Simulation summary

compound  symmetry  case  method  remark  result
Si(111) whose top-layer Si atoms each carry one H  -  etch step (*Si)SiF3 → *SiF + SiF2(g) (SiF2 leaving; once the site has reacted with 2 HF), 1.15 nm² cell  HSE06-D3(BJ)//r²SCAN+rVV10 with a CCSD(T) cluster correction  r2SCAN+rVV10 missed its lab check on desorption  overall reaction energy to the desorbed products 2.03 eV; energy change on desorption of the gaseous product 0.40 eV
InGaZnO4  P2/m  vacancy of Zn, with its cations ordered, net spin 0 μB at charge 0 and 1 μB at charge -1, in a metastable form at charge 0  r2SCAN  one charge is never the lowest (negative U); may be a broken-symmetry spin state; such barriers missed their lab check, and real ones can be far lower  classical electron capture barrier at charge 0 from the configuration coordinate diagram 1.16 eV; Marcus barrier for electron capture in charge state 0 1.57 eV; classical barrier for hole capture at charge state -1 (configuration-coordinate diagram) 0.04 eV; Marcus activation energy for hole capture by the defect in charge state -1 0.05 eV
gallium nitride  -  substitutional platinum on the gallium site, net spin 3 μB at charge 0 and 2 μB at charge -1  DD-r²SCAN  such values missed their lab check  relaxation energy in charge state 0, from the equilibrium geometry of charge state -1 0.67 eV; dimensionless Huang–Rhys coupling constant S for the defect relaxing in charge state 0 from its charge -1 geometry 33; effective phonon energy at charge 0, 0/-1 configuration coordinate 17 meV; relaxation energy in charge state -1, from the equilibrium geometry of charge state 0 0.54 eV; dimensionless Huang–Rhys coupling constant S for the defect relaxing in charge state -1 from its charge 0 geometry 24; effective phonon energy at charge -1, 0/-1 configuration coordinate 18 meV
isolated neutral Mo–Ta diatomic system  -  lowest electronic state found, head-on collision, by centre-of-mass energy  scalar-relativistic r²SCAN  not checked against measurements; lacks spin-orbit coupling, which matters here  turning-point distance for a collision energy of 1 eV 1.680 Å; turning-point distance for a collision energy of 3 eV 1.626 Å; turning-point distance for a collision energy of 10 eV 1.512 Å; turning-point distance for a collision energy of 30 eV 1.357 Å; turning-point distance for a collision energy of 100 eV 1.143 Å
C$_3$H$_4$NS monocation in an aqueous medium  -  singlet; ligand, in any protonation state: thiazole  B3LYP-D4/C-PCM with no outer waters  -  harmonic wavenumber of the highest-frequency mode 3520 1/cm
Si–C bond-breaking reaction between H2O and the organosilicate low-k model compound Si(OH)$_2$F-CH$_3$ in the aqueous phase  -  3 further explicit waters, in pure water, direct path with no adduct  ωB97M-V/SMD//B3LYP-D4  this method missed its lab check; the change with temperature is unreliable  maximum Gibbs energy rise from the reactants or any minimum to a later transition state at 80 °C 196.2 kJ mol⁻¹; log10 of the pseudo-first-order Eyring rate constant per bond in s⁻¹ at 80 °C in pure water -16.2; maximum Gibbs energy rise from the reactants or any minimum to a later transition state at 160 °C 211.5 kJ mol⁻¹; log10 of the pseudo-first-order Eyring rate constant per bond in s⁻¹ at 160 °C in pure water -12.6
clean (100) surface of TiN  -  reaction MoF6 → MoF5* + F* at a full inhibitor layer of acetylacetone (enol) (bound by Hacac → C5H7O2* + ½ H2; 3.4 per nm²), 1.78 nm² cell  optB88-vdW//r²SCAN+rVV10  not checked against measurements; the top may be a constrained point on the way into the layer  E$_{TS}$ relative to the separated reactants -0.37 eV; ΔE$_{TS}$ = E$_{TS}$(with inhibitor) − E$_{TS}$(without inhibitor), best site on each surface 3.59 eV
short-circuited Al(111)/wurtzite Al$_{0.67}$Sc$_{0.33}$N(0001)/Al(111) capacitor  -  8 cation planes thick, ordered alloy with zigzag chains of the rarer cation, fcc Al strained to fit the film, abrupt single-domain model, with 1/3 F added for each outermost cation at its top interface, at the top electrode  r²SCAN+rVV10  this method missed its lab check; an electrode reconstructed; includes any change in the interface's bonding  n-type Schottky barrier for P away from the electrode relative to P toward it 1.01 eV; thick-film-scaled ΔΦ$_B$ for electrons (P away from electrode − P toward electrode) 1.05 eV; effective charge-screening length l$_{eff}$ 0.044 Å
interstitial H at the coincidence interface of Si-terminated CoSi2(111) with N-terminated WC-type TaN(0001)  -  most stable interstitial site, one solute atom per 0.86 nm², matched at 7:12 surface cells, rotated by 10.9°, TaN strained by -2.2% and -2.2%  r2SCAN  not checked against measurements; an idealized interface, with no sites tried inside the TaN; a lower structure may exist; the clean interface may be only metastable  segregation energy from the CoSi$_2$ lattice interior, interstitial reference site (negative = stable segregation) -0.91 eV
gas-phase dissociative ionization e⁻ + SnMe3(CH2SiMe3) → SnMe3⁺ + CH2SiMe3 + 2 e⁻  -  -  B2GP-PLYP-D3(BJ)//ωB97X-D3(BJ)  not checked against measurements  thermochemical onset at 0 K 9.33 eV
ZnF2(110)  -  reaction Zn* + PMe3(g) → Zn(PMe3)* at a top Zn atom (originally bonded to 5 F), 1.65 nm² cell  rev-vdW-DF2//r²SCAN+rVV10  not checked against measurements  ligand-uptake reaction energy -1.77 eV
amorphous indium-zinc oxide (2:1 In:Zn)  -  O atom (bonded to 3 In and 1 Zn; to 4 In without the defect; 3.62 Å from the defect) at interstitial H (charge +1; as a hydroxyl; nearest metals Zn at 2.4 Å, In at 2.7 Å, In at 2.7 Å, Zn at 2.8 Å and In at 2.9 Å)  r2SCAN  not checked against measurements; a learned potential made the glass; includes a lasting rearrangement of the glass; without the cell's charged background, about 0.2 eV higher per unit of positive charge; with the core hole its sign may differ  ΔE$_B$(O 1s, initial state) with respect to the pristine-film O average 0.04 eV; initial-state O 1s core-level binding energy shift relative to the same atom in the defect-free structure -0.15 eV
amorphous In-Ga-Zn oxide (In:Ga:Zn = 2:2:1)  -  O atom (bonded to 2 In and 1 Ga at 1.90 to 2.15 Å), defect-free, quenched sample 2  r2SCAN  such values missed their lab check; a learned potential made the glass  ¹⁷O QCC (C_Q) 4.70 MHz; asymmetry parameter of the nuclear quadrupole interaction 0.26
alpha-cristobalite SiO$_2$ (101) surface carrying 4.9 × 10¹⁴ single silanols/cm²  -  band of the O-H stretch of hydrogen-bonded OH bonded to Si (one mode per cell) at the reacting site after the step O-HfCl3* + NH3 → O-HfCl2(NH2)* + HCl (earlier: HfCl4 binds at O-H and loses Cl as HCl), 1.6 nm² cell  PBEsol  such values missed their lab check in r2SCAN+rVV10; the product may have lower forms  harmonic vibrational wavenumber ν̃ 2720 1/cm
gas-phase DEA reaction TiCl$_2$(NH$_3$) + e⁻ → TiCl(NH$_3$) + Cl⁻  -  -  B2GP-PLYP-D3(BJ)//ωB97X-D3(BJ)  not checked against measurements; a ground state's spin is unsure  thermochemical onset at 0 K 1.70 eV
tetragonal YCu$_4$Al$_8$  I4/mmm  r2SCAN structure  LAK + Boltzmann transport with a constant mean free path  the same calculation in r2SCAN missed its lab check; a component's sign depends on the scattering that is assumed  ordinary R$_H$ (B ∥ a, B → 0, 295 K) 1.64 ×10⁻¹⁰ m³/C; low-field ordinary Hall coefficient R$_H$ at 295 K for B ∥ c -2.50 ×10⁻¹⁰ m³/C; ordinary R$_H$ at 295 K (low-field limit, directional average, negative if electron-like) 0.261 ×10⁻¹⁰ m³/C
wz-AlN:In (8.33 at.% of cations) with In in unbroken [0001] columns  -  stress-free, Al44In4N48 cell  r²SCAN+rVV10  -  mean atomic charge of Al from Bader analysis 2.50 e; mean atomic charge of In from Bader analysis 1.56 e; mean atomic charge of N from Bader analysis -2.42 e
amorphous In-Zn oxide (In:Zn = 5:1)  -  O atom (neighbours Zn at 1.98 Å (which has 5 O), Zn at 2.07 Å (4 O), Zn at 2.09 Å (5 O), In at 2.20 Å (5 O); 2.34 Å from the defect) with the most spin in its sphere at an O vacancy holding two H (charge +1; as two H on metals; the missing O was bonded to 3 In; nearest metals In at 2.1 Å, In at 2.1 Å, In at 2.2 Å, Zn at 3.3 Å and Zn at 3.4 Å)  r2SCAN  a learned potential made the glass; the structure isn't a minimum in HSE06; this form is never the stable one in HSE06  local s spin magnetization inside the PAW sphere 0.006 electrons; p contribution to the atom's net spin in its projector augmented-wave (PAW) sphere 0.213 electrons
gas-phase reaction HfCp(NMe2)3 + NH3 → Hf(NH2)(NMe2)3 + CpH  -  -  transition-state theory on PBE0-D3(BJ)  not checked against measurements; the barrier from the reactants' complex may be much higher  log10 of the pseudo-first-order rate constant in s⁻¹ at 100 Pa of co-reactant and 200 °C -9.8; log10 of the pseudo-first-order rate constant in s⁻¹ at 100 Pa of co-reactant and 300 °C -7.7; log10 of the pseudo-first-order rate constant in s⁻¹ at 100 Pa of co-reactant and 400 °C -6.2
bare W(110)  -  reaction [C4H7O]* + Hf(NEtMe)4 → NEtMe* + [C4H7O]Hf(NEtMe)3* (Hf(NEtMe)4 = tetrakis(ethylmethylamido)hafnium) at a full inhibitor layer of butanal (bound by butanal → C4H7O* + ½ H2; 4.0 per nm²), less one molecule per cell,, 1.48 nm² cell  r²SCAN+rVV10  not checked against measurements; from a constrained structure, not a true saddle  E$_{TS}$ relative to the separated reactants 1.22 eV; E$_a$ from the adsorbed state 2.34 eV
orthorhombic LaPt  Cmcm  -  r2SCAN  not checked against measurements  percentage La s character of the projected density of states at the Fermi level 13 %; percentage La p character of the projected density of states at the Fermi level 2 %; La-d fraction of the projected DOS at the Fermi energy 62 %; relative weight of lanthanum f orbitals in the projected N(E$_F$) 6 %; percentage Pt s character of the projected density of states at the Fermi level 3 %; percentage Pt p character of the projected density of states at the Fermi level 6 %
CsCl-type NiAl(110) with one N adatom per surface cell  -  93 Å² surface cell  r2SCAN  -  d_Al-N (mean, added atom–substrate bonds) 2.05 Å; d_Ni-N (mean, added atom–substrate bonds) 1.86 Å
an extra La atom in amorphous SiBCN with 8% H  -  Fermi level at mid-gap  DD-PBE0 on r²SCAN geometries  not checked against measurements; the glass is a bond-switching model; the guest binds to a flaw of the glass in some cells  charge state with the lowest formation energy 1 e
2H-WS2  P63/mmc  I on S's site, with the pure elements as reservoirs  rev-vdW-DF2 with HSE06 band edges  not converged with the cell's size; not checked against measurements  defect formation energy at mid-gap 2.60 eV; stable charge state q at midgap E$_F$ 1 e